{"compound": "hydrogen interstitial near the interface between monoclinic ZrO2(001) and amorphous SiO2", "system": "0.9 Å into the amorphous SiO2 from interface 1, bonded to 1 O at charge +1, bonded to 1 Si at charge -1, Fermi level at the VBM of monoclinic ZrO2, against H2 molecules", "method": "r²SCAN", "remark": "one site in one model; its depth differs with its charge; not checked against measurements", "formation energy of the defect with charge q = +1 [eV]": -3.14}
{"compound": "CCC* on the Ni-terminated δ-Ni2Si(100) surface (axes b < a < c)", "method": "r2SCAN+rVV10//rev-vdW-DF2", "remark": "the same calculation in rev-vdW-DF2 missed its lab check", "ΔEf [CH4(g)/H2(g) reference] [eV]": 6.80}
{"compound": "N on O's site in amorphous In-Ga oxide (In:Ga = 2:1)", "system": "at an O site originally bonded to In at 2.12 Å, In at 2.15 Å, In at 2.24 Å, In at 2.26 Å, Fermi level at the conduction band minimum, against ½N2 and ½O2", "method": "DD-PBE0", "remark": "a learned potential made the glass; not checked against measurements, and a related check on crystals missed; one site in one model", "formation energy at charge +1 [eV]": 4.87, "formation energy at charge -1 [eV]": 3.50}
{"compound": "SiH2N(C(CH3)(NCH3))(CH3) adsorbed on Si-terminated IrSi(011) (axes b < a < c)", "method": "optB88-vdW//rev-vdW-DF2", "remark": "the same calculation in rev-vdW-DF2 missed its lab check", "ΔE_form (ref. CH4(g), NH3(g), SiH4(g), H2(g)) [eV]": 1.20}
{"compound": "CH2C adsorbed on Al-terminated θ-CuAl2(001)", "method": "rev-vdW-DF2", "remark": "this method missed its lab check", "ΔEf [CH4(g)/H2(g) reference] [eV]": 2.31}
{"compound": "Ti(cyclo[CCHCHCHCH])(CH3)2Cp adsorbed on Al-terminated Al3Ti(110)", "method": "optB88-vdW//rev-vdW-DF2", "remark": "the same calculation in rev-vdW-DF2 missed its lab check", "formation energy (reference species: Ti(s), CH4(g), H2(g)) [eV]": 10.69}
{"compound": "surface-bound Al(CH3)3Br on aluminum-terminated Al3Ta(110)", "method": "RPBE//rev-vdW-DF2", "remark": "the same calculation in rev-vdW-DF2 missed its lab check", "formation energy taking Al(s), HBr(g), CH4(g) and H2(g) as the reference states [eV]": 0.61}
{"compound": "O-site N in amorphous In-Zn mixed oxide ([In]:[Zn] = 1:5)", "system": "O site initially coordinated by four Zn (1.96, 1.99, 2.01, 2.09 Å), Fermi level at the CBM, chemical potentials from ½N2 and ½O2", "method": "DD-PBE0", "remark": "a learned potential made the glass; not checked against measurements, and a related check on crystals missed; one site in one model", "formation energy at charge +1 [eV]": 5.29, "formation energy at charge -1 [eV]": 3.59}
{"compound": "P replacing In near the interface of HfO2 on In-terminated InP(001)", "system": "3.6 Å into the InP from interface 1, the upper cation-terminated (001) face of InP against HfO2, at a site bonded to 4 P, Fermi level at the VBM of InP, against black P and tetragonal In", "method": "HSE", "remark": "one site in one model; includes a wider rearrangement of the stack; its depth differs with its charge; a hybrid's energy for a metal is a doubtful reference; not checked against measurements", "formation energy of the defect with charge q = +2 [eV]": 0.28, "formation energy of the defect with charge q = +1 [eV]": 1.49}
{"compound": "cyclo[CCCHCHCH] adsorbed on Mo/N-terminated β-Mo2N(001)", "method": "rev-vdW-DF2", "remark": "this method missed its lab check", "ΔEf [CH4(g)/H2(g) reference] [eV]": 4.53}
{"compound": "oxygen interstitial (O_i) in a-In-Ga-Zn-O with In:Ga:Zn = 1:3:6", "system": "at a site where it rests at charge 0 as a peroxide ion, with O bonded to Zn at 1.97 Å, In at 2.19 Å, and O bonded to Ga at 1.86 Å, Zn at 2.13 Å, Zn at 2.23 Å, Fermi level at the conduction band minimum, against ½O2", "method": "HSE06 (relaxed in HSE06)", "remark": "a learned potential made the glass; not checked against measurements, and a related check on crystals missed; one site in one model; a lower form of another sort isn't counted", "formation energy at charge -1 [eV]": -0.38}
{"compound": "CH2C(CH)OH adsorbed on the Rh(111) surface", "method": "rev-vdW-DF2", "remark": "this method missed its lab check", "E_form (ref. CH4(g), H2O(g), H2(g)) [eV]": 2.70}
{"compound": "O-site N in amorphous In-Zn mixed oxide ([In]:[Zn] = 2:1)", "system": "O site originally coordinated by three In at 2.04, 2.05 and 2.11 Å, Fermi level at the CBM, relative to ½N2 and ½O2", "method": "r²SCAN", "remark": "a learned potential made the glass; not checked against measurements, and a related check on crystals missed; a single hole may be bound too weakly; one site in one model", "formation energy at charge 0 [eV]": 4.73}
{"compound": "BN(C(CH3)(NCH3))(CH3) adsorbed on Cu(111)", "method": "rev-vdW-DF2", "remark": "this method missed its lab check", "ΔE_form (ref. BH3(g), NH3(g), CH4(g), H2(g)) [eV]": 2.75}
{"compound": "CCCHCHCC* on Al/Ni-terminated NiAl(110)", "method": "r2SCAN+rVV10//rev-vdW-DF2", "remark": "the same calculation in rev-vdW-DF2 missed its lab check", "ΔEf [CH4(g)/H2(g) reference] [eV]": 9.65}
{"compound": "fluorine interstitial (F_i) in a-In-Ga-Zn-O with In:Ga:Zn = 2:1:1", "system": "site of a threefold-coordinated fluoride anion at charge -1, F–In distances of 2.26, 2.44 and 2.47 Å, Fermi energy at the conduction band edge, with respect to ½F2", "method": "r²SCAN", "remark": "a learned potential made the glass; not checked against measurements; one site in one model", "formation energy at charge -1 [eV]": -2.92}
{"compound": "low-density amorphous InGaZnO4 (mass density 5.24 g/cm³) containing an F_i defect", "system": "fluoride when the charge is -1, F bridging Zn, In and In at 2.21, 2.22 and 2.63 Å respectively, Fermi level at the CB minimum, chemical potential set by ½F2", "method": "r²SCAN", "remark": "a learned potential made the glass; not checked against measurements; one site in one model", "formation energy at charge -1 [eV]": -3.55}
{"compound": "hydrogen interstitial (H_i) in a-In-Ga-Zn-O with In:Ga:Zn = 2:2:1", "system": "mean over sites, EF = E_CBM, vs. ½H2", "method": "HSE", "remark": "a learned potential made the glass; not checked against measurements", "formation energy at charge +1 [eV]": -0.71, "ΔEf for q = -1, considering only hydridic H for q = -1 [eV]": 1.18}
{"compound": "self-trapped holes (a peroxide at charge +2) in amorphous In-Ga-Zn oxide (In:Ga:Zn = 3:1:1)", "system": "on atoms within a few Å of an O site at the top of the valence band, originally bonded to Zn at 1.87 Å, Ga at 1.92 Å, In at 2.03 Å, Fermi level at the conduction band minimum, against the perfect film", "method": "DD-PBE0", "remark": "a learned potential made the glass; not checked against measurements, and a related check on crystals missed; one site in one model", "formation energy at charge +2 [eV]": 2.81}
{"compound": "CHCHCCH on (010)-oriented NiSi with a mixed Ni/Si terminating layer (crystal axes chosen so that b < a < c)", "method": "RPBE//rev-vdW-DF2", "remark": "the same calculation in rev-vdW-DF2 missed its lab check", "ΔEf [CH4(g)/H2(g) reference] [eV]": 5.22}
{"compound": "hydrogen interstitial near the interface of nitrided SiO2 on polar 4H-SiC surfaces", "system": "3.5 Å into the amorphous SiO2 from interface 1, the Si face, (0001), of 4H-SiC against nitrided SiO2, bonded to 1 O at charge +1, bonded to 1 Si at charge -1, Fermi level at the VBM of 4H-SiC, against H2 molecules", "method": "HSE", "remark": "one site in one model; its depth differs with its charge; not checked against measurements", "formation energy of the defect with charge q = +1 [eV]": -0.71}
{"compound": "BHOH adsorbed on the Mo(110) surface", "method": "rev-vdW-DF2", "remark": "this method missed its lab check", "E_form (ref. BH3(g), H2O(g), H2(g)) [eV]": -2.96}
{"compound": "cyclo-CCHCHCHCH adsorbed on Ru(10-11)", "method": "optB88-vdW//rev-vdW-DF2", "remark": "the same calculation in rev-vdW-DF2 missed its lab check", "ΔEf [CH4(g)/H2(g) reference] [eV]": 4.13}
{"compound": "Si(CH3)2 adsorbed on the Ni(111) surface", "method": "rev-vdW-DF2", "remark": "this method missed its lab check", "E_form (ref. CH4(g), SiH4(g), H2(g)) [eV]": -0.77}